According to r²SCAN, Al<sub>3</sub>GeY<sub>2</sub> (Pmm2, #25) (remark: metallic, and in good metals electrons carry most of the heat) has a Pugh's ratio B/G of 1.44, a longitudinal wave speed c<sub>L</sub> of 5.79 km s⁻¹, a S-wave velocity V<sub>S</sub> of 3.48 km s⁻¹, a mean acoustic wave velocity of 3.84 km s⁻¹, a θ<sub>D</sub> of 412 K and a theoretical minimum κ<sub>L</sub> of 0.92 W/mK.